1. pristine Pt(111), surface Pt atom (bonded to 9 Pt, and to C of the adsorbate; 0.2 Å above the adsorbate-free surface's top heavy atom; one of 2 alike) beside the adsorbed product of the step Ru(dmbd)(CO)3 → Ru(dmbd)(CO)2* + CO* (dmbd = 2,3-dimethylbutadiene), coverage 0.94 × 10¹⁴ cm⁻²: PBEsol ΔSCF on r2SCAN+rVV10 geometries (remark: its lab check passed, but had no case like this; the program warned about the relaxation's electronic state; the product may have lower forms) Pt 4f7/2 core-level binding energy relative to E_F (calibrated against one experimental peak) 71.59 eV, Pt 4f7/2 CLS relative to the substrate component 0.53 eV
2. amorphous In-Ga-Zn oxide (In:Ga:Zn = 2:3:1), O atom (neighbours Zn at 1.98 Å (which has 4 O), In at 2.01 Å (3 O), In at 2.11 Å (5 O); 3.01 Å from the defect) at an O vacancy (charge +1; the missing O was bonded to 3 In; nearest metals In at 1.7 Å, In at 2.2 Å, In at 2.3 Å, Ga at 3.1 Å and Zn at 3.4 Å): r2SCAN meta-GGA (remark: not checked against measurements; a learned potential made the glass; this form is never the stable one in HSE06) oxygen-17 isotropic hyperfine coupling (HFC) -41.2 MHz, principal value of A(¹⁷O) with the smallest magnitude -32.8 MHz, intermediate-magnitude ¹⁷O A-tensor principal component -33.0 MHz, principal ¹⁷O hyperfine coupling constant of largest magnitude -57.7 MHz
3. parallel-plate capacitor of wurtzite-type AlN(0001) with both Al(001) plates grounded, 8 cation layers thick, fcc Al strained to match the film, abrupt interfaces, single domain: HSE06 band edges on the r2SCAN+rVV10 line-up (remark: this method missed its lab check; an electrode reconstructed) Φ_n (P pointing away from the interface) 2.36 eV, electron Schottky barrier height with polarization pointing toward the interface 2.40 eV, Φ_p (P pointing away from the interface) 3.31 eV, E_F − E_V at the interface that the polarisation points towards 3.27 eV
4. a-In-Zn-O (cation ratio In:Zn = 1:3), O atom (of those within 4 Å) whose 1s level changes most at an O vacancy (charge +2): r2SCAN ΔSCF (remark: not checked against measurements; a learned potential made the glass; without the cell's charged background, about 0.2 eV higher per unit of positive charge; some sites include a lasting rearrangement of the glass) average O 1s binding energy shift of 16 sites with respect to the O average in the defect-free film 0.22 eV, O 1s BE shift vs. the defect-free film's O mean (lowest of 16 sites) -0.57 eV, O 1s core-level shift (CLS) from the mean O 1s BE of the defect-free film, maximum across 16 sites 0.84 eV, site-averaged oxygen 1s core-electron binding energy shift (ΔCEBE) for the 4 sites bonded to 2 indium and 2 zinc atoms, relative to the oxygen mean in the defect-free film 0.21 eV, site-averaged oxygen 1s core-electron binding energy shift (ΔCEBE) for the 6 sites bonded to 1 indium and 3 zinc atoms, relative to the oxygen mean in the defect-free film 0.33 eV, average O 1s binding energy shift of the 3 O atoms coordinated by 4 Zn, with respect to the O average in the defect-free film 0.32 eV